Simulation summary

1. polar orthorhombic (Pca21) HfO2 with Nb on 12.5% of the cation sites and N on 6.25% of the anion sites, stress-free, one quasi-random Hf28Nb4O60N4 cell, uniform polarization reversal with oxygen crossing the cation planes, through Pbcm: GGA-PBEsol (remark: not checked against measurements) energy barrier for polarization reversal 151.5 meV per formula unit, energy of the switched state referenced to the as-built state, dopants staying on the same sites 11.2 meV per formula unit, Ps along c (ΔP/2) 67.0 μC/cm2
2. polar orthorhombic (Pca21) HfO2 with Gd on 12.5% of the cation sites and compensating vacancies on 3.12% of the O sites, stress-free, one quasi-random Hf28Gd4O62 cell, uniform polarization reversal with oxygen crossing the cation planes, through Pbcm: r2SCAN+rVV10 (remark: not checked against measurements) energy barrier for polarization reversal 178.4 meV per formula unit, energy of the switched state referenced to the as-built state, dopants staying on the same sites 26.2 meV per formula unit, Ps along c (ΔP/2) 69.3 μC/cm2
3. polar orthorhombic (Pca21) HfO₂ with Al on 6.25% of the cation sites and F on 3.12% of the anion sites, stress-free, one quasi-random Hf30Al2O62F2 cell, uniform polarization reversal with oxygen crossing the cation planes, through Pbcm: DFT-LDA (remark: not checked against measurements) energy barrier for polarization reversal 147.3 meV per formula unit, energy of the switched state referenced to the as-built state, dopants staying on the same sites 6.0 meV per formula unit, Ps along c (ΔP/2) 70.2 μC/cm2
4. wurtzite AlN with La on 8.33% of the cation sites, (0001) film at 0% biaxial strain, one quasi-random Al44La4N48 cell, uniform polarization reversal through the layered hexagonal structure: HSE06 on r2SCAN+rVV10 geometries (remark: not checked against measurements) energy barrier for polarization reversal 439.7 meV per formula unit
5. wurtzite GaN with Mg on 33.3% of the cation sites and Nb on 16.7% of the cation sites, stress-free, one quasi-random Ga24Mg16Nb8N48 cell, uniform polarization reversal through the layered hexagonal structure: DFT-LDA (remark: not checked against measurements) energy barrier for polarization reversal 95.7 meV per formula unit, energy of the switched state referenced to the as-built state, dopants staying on the same sites -8.0 meV per formula unit, Ps along c (ΔP/2) 119.1 μC/cm2
6. wurtzite AlN with Ca on 16.7% of the cation sites and V on 8.33% of the cation sites, stress-free, one quasi-random Al36Ca8V4N48 cell, uniform polarization reversal through the layered hexagonal structure: HSE06 on r2SCAN+rVV10 geometries (remark: not checked against measurements) energy barrier for polarization reversal 238.8 meV per formula unit
7. polar orthorhombic (Pca21) HfO2 with Te on 3.12% of the cation sites, stress-free, one quasi-random Hf31TeO64 cell, lowest unconstrained path found for polarization reversal in 32 formula units: r²SCAN (remark: not checked against measurements) energy barrier for polarization reversal 68.7 meV per formula unit
8. wurtzite AlN with Lu on 4.17% of the cation sites, stress-free, one quasi-random Al46Lu2N48 cell, uniform polarization reversal through the layered hexagonal structure: r2SCAN+rVV10 (remark: not checked against measurements) energy barrier for polarization reversal 217.5 meV per formula unit, energy of the switched state referenced to the as-built state, dopants staying on the same sites 0.0 meV per formula unit, Ps along c (ΔP/2) 132.0 μC/cm2
9. polar orthorhombic ZrO₂ containing Si on 6.25% of cation sites and uncompensated V_O on 1.56% of O sites, stress-free, one quasi-random Zr30Si2O63 cell, uniform polarization reversal with the polar and spacer layers swapping roles: DFT-LDA (remark: not checked against measurements) energy barrier for polarization reversal 33.9 meV per formula unit, energy of the switched state referenced to the as-built state, dopants staying on the same sites 26.0 meV per formula unit, Ps along c (ΔP/2) 45.8 μC/cm2
10. polar o-HfO₂ co-doped on the cation sublattice with In (3.12%) and Nb (3.12%), stress-free, one quasi-random Hf30InNbO64 cell, uniform polarization reversal through the tetragonal structure: r2SCAN+rVV10 (remark: not checked against measurements) energy barrier for polarization reversal 79.0 meV per formula unit, energy of the switched state referenced to the as-built state, dopants staying on the same sites -0.7 meV per formula unit, Ps along c (ΔP/2) 53.8 μC/cm2
11. o-HfO₂ (Pca2₁, polar) with 1.56% of O sites vacant and uncompensated, (111) film at 0% biaxial strain, Hf32O63 cell, uniform polarization reversal with the polar and spacer layers swapping roles: r²SCAN (remark: not checked against measurements; another path to the same state is lower) energy barrier for polarization reversal 75.1 meV per formula unit
12. strontium-doped ZrO₂ in the polar Pca2_1 phase, Sr on 3.12% of cation sites with compensating V_O on 1.56% of O sites, (111) film at -1% biaxial strain, one quasi-random Zr31SrO63 cell, uniform polarization reversal with the polar and spacer layers swapping roles: r2SCAN+rVV10 (remark: not checked against measurements) energy barrier for polarization reversal 46.2 meV per formula unit, energy of the switched state referenced to the as-built state, dopants staying on the same sites 27.6 meV per formula unit, Ps along c (ΔP/2) 50.5 μC/cm2, spontaneous polarization Ps perpendicular to the film plane 29.8 μC/cm2
13. polar orthorhombic (Pca21) Hf0.5Zr0.5O2 with Gd on 3.12% of the cation sites, Ga on 3.12% of the cation sites and compensating vacancies on 1.56% of the O sites, stress-free, one quasi-random Hf15Zr15GdGaO63 cell, uniform polarization reversal through the tetragonal structure: r²SCAN (remark: not checked against measurements) energy barrier for polarization reversal 38.6 meV per formula unit, energy of the switched state referenced to the as-built state, dopants staying on the same sites 20.3 meV per formula unit, Ps along c (ΔP/2) 45.7 μC/cm2
14. polar orthorhombic Hf₀.₅Zr₀.₅O₂ with Ce substituting for 6.25% of the cations, (001) film at -1% biaxial strain, one quasi-random Hf15Zr15Ce2O64 cell, uniform polarization reversal with the polar and spacer layers swapping roles: DFT-LDA (remark: not checked against measurements) energy barrier for polarization reversal 42.6 meV per formula unit, energy of the switched state referenced to the as-built state, dopants staying on the same sites -0.4 meV per formula unit, Ps along c (ΔP/2) 56.0 μC/cm2
15. Al–Gd co-doped polar o-phase HfO₂ (Pca2_1) with Al on 3.12% and Gd on 3.12% of cation sites, compensated by vacancies on 1.56% of O sites, stress-free, one quasi-random Hf30AlGdO63 cell, uniform polarization reversal with oxygen crossing the cation planes, through Pbcm: r²SCAN (remark: not checked against measurements) energy barrier for polarization reversal 159.3 meV per formula unit, energy of the switched state referenced to the as-built state, dopants staying on the same sites -1.2 meV per formula unit, Ps along c (ΔP/2) 71.8 μC/cm2
16. polar orthorhombic (Pca21) HfO2 with Sc on 12.5% of the cation sites and compensating vacancies on 3.12% of the O sites, stress-free, one quasi-random Hf28Sc4O62 cell, uniform polarization reversal with the polar and spacer layers swapping roles: DFT-LDA (remark: not checked against measurements) energy barrier for polarization reversal 58.2 meV per formula unit, energy of the switched state referenced to the as-built state, dopants staying on the same sites 31.4 meV per formula unit, Ps along c (ΔP/2) 47.4 μC/cm2